Calculated properties

* CsAsS2 [P21/c]: HSE06 calculated energy gap 2.8 eV